Computed values

crystal & symmetry & theory & result & measured \\
\hline
ordered ZnSe0.5Te0.5 & No. 160 & WC & theoretical smallest valence-to-conduction band gap at the same k-point 0.347 eV & ZnSe0.5Te0.5 (alloy, F-43m): band gap 2.12 eV \\
palladium & - & EAM (force field) & vL (polycrystal) 4.659 km s⁻¹; polycrystalline transverse sound velocity 2.028 km s⁻¹; Debye temperature from elastic constants 278.3 K & longitudinal speed of sound 4540 m/s (fcc, 293 K), transverse speed of sound 1900 m/s, or 1.9 km/s (fcc), Debye temperature 273 K (bulk value) \\